HISS predicts that the Zr(Hf)-H(i) complex in m-hafnium(IV) oxide (net spin 0 μB at charge +1 and 1 μB at charge 0) (remark: one charge is never the lowest (negative U); such barriers missed their lab check, and real ones can be far lower) has a classical electron capture barrier at charge +1 from the configuration coordinate diagram of 0.00 eV and a nonradiative electron capture barrier in the Marcus approximation, charge state +1 before capture of 0.01 eV.